compound  symmetry  system  theory  theoretical E_gap [eV]
NiAgCu4Al2  R3m  (11-20) surface, 10.3 Å film  HSE  0.0